Calculated properties

The (100) surface of Cu2InAlTe4 (I-42m) (9.1 Å film) was studied in WC, where its IP equals 4.43 eV.

The (111) facet of vacancy-ordered double perovskite cesium tin(IV) bromide (d_slab = 12.5 Å) was studied in r2SCAN, where its IP equals 6.56 eV.

The (100) facet of GeSc2Te4 (I-4m2, No. 119) (d_slab = 8.7 Å) was studied in HSE06, where its IP equals 5.02 eV.

The (010) facet of PbSnSTe (P21/m, No. 11) (d_slab = 4.3 Å) was studied in HSE12, where its IP equals 5.21 eV.

A two-dimensional (2D) nanosheet of Hf5SSe8Te (Cm, No. 8) (2L) was studied in LDA, where its IP equals 5.59 eV.

The (100) facet of Rb2CdF2Cl2 (I4/mmm, No. 139) (d_slab = 11.4 Å) was studied in HSE06, where its IP equals 6.95 eV.

The (110) facet of MnGe4Se5 (I4, No. 79) (d_slab = 12.3 Å) was studied in optPBE-vdW, where its IP equals 4.46 eV.

Within HISS, the (100) facet of GaAl2N3 (I-4m2, No. 119) (d_slab = 6.3 Å) is found to have an IP of 6.88 eV.

A neutral Ga-on-Al antisite in a sheet of GaAlS3 (20-atom cell) was studied in PBEsol, where its IP equals 6.68 eV.

Within vdW-DF3-opt1, the (11-20) facet of ZnHfN2 (R-3m, No. 166) (d_slab = 8.3 Å) is found to have an IP of 4.43 eV.

Within HISS, the (001) facet of CaZnO2 (Pnma, No. 62) (d_slab = 16.0 Å) is found to have an IP of 7.52 eV.

Within PBEsol, the (0001) facet of Lu2O3 (lutetia) (R-3c, No. 167) (d_slab = 9.8 Å) is found to have an IP of 3.34 eV.

Within LDA, the (110) facet of orthorhombic lead(II) chloride (d_slab = 3.6 Å) is found to have an IP of 6.88 eV.

The (100) surface of SrAgTeF (P4/nmm) (4.3 Å film) was studied in HISS, where its IP equals 4.57 eV.

The (001) facet of RaAg2SiSe4 (I222, No. 23) (d_slab = 12.5 Å) was studied in r2SCAN, where its IP equals 4.89 eV.

The (100) facet of Ag2Al2SSe3 (C2, No. 5) (d_slab = 5.4 Å) was studied in SCAN, where its IP equals 6.36 eV.

The (100) facet of K2MgGeS4 (C2, No. 5) (d_slab = 10.6 Å) was studied in PBEsol, where its IP equals 5.74 eV.

A slab cut parallel to the (010) plane of MgCdZn3Te5 (ca. 9 Å thick, in the ordered crystal's own setting) was studied in optPBE-vdW, where its IP equals 5.48 eV.

A sheet of MgV2Cl6 (C2/m) (1 layer) was studied in r2SCAN+D3(BJ) (remark: not the ground state), where its IP equals 5.33 eV.

The (100) facet of CaAuBiSe3 (P21/m, No. 11) (d_slab = 15.1 Å) was studied in HSE06, where its IP equals 5.28 eV.

The (010) facet of LuBiO4 (C2/c, No. 15) (d_slab = 10.9 Å) was studied in PBEsol, where its IP equals 7.13 eV.

The (11-20) facet of Al4PAsSb2 (P3m1, No. 156) (d_slab = 10.3 Å) was studied in PBEsol, where its IP equals 5.01 eV.

The (11-20) surface of LaScO3 (P-6m2) (11.9 Å film) was studied in HISS, where its IP equals 6.28 eV.

Within LDA, a sheet of Mg2Al2S2Se3 is found to have an IP of 4.94 eV.